Simulation summary

With PBE, we obtain for the (110) surface of zinc-blende cadmium selenide (F-43m) (thickness t = 12.9 Å) an ionization potential of 5.73 eV. In the lab, CdSe (wurtzite, P63mc) shows an ionisation energy of 6.62 eV ((110) face, photothreshold).
Calculations on TiVCo2Si2 (P21/m) with LDA yield an energy of formation of -0.81 eV per atom.